SiAsS3 in C2/m, free carriers (electrons); HSE06 + SOC; Seebeck coefficient S at T = 900 K and doping concentration 1e+18 cm⁻³: -734 μV K⁻¹; Seebeck coefficient S at T = 900 K and doping concentration 1e+19 cm⁻³: -536 μV K⁻¹; Seebeck coefficient S at T = 900 K and doping concentration 1e+20 cm⁻³: -341 μV K⁻¹; Seebeck coefficient S at T = 900 K and doping concentration 1e+21 cm⁻³: -169 μV K⁻¹
Sr3Ge2B6O16 in P-1, free carriers (electrons); HSE06 + SOC; Seebeck coefficient S at T = 900 K and doping concentration 1e+18 cm⁻³: -570 μV K⁻¹; Seebeck coefficient S at T = 900 K and doping concentration 1e+19 cm⁻³: -373 μV K⁻¹; Seebeck coefficient S at T = 900 K and doping concentration 1e+20 cm⁻³: -186 μV K⁻¹; Seebeck coefficient S at T = 900 K and doping concentration 1e+21 cm⁻³: -48 μV K⁻¹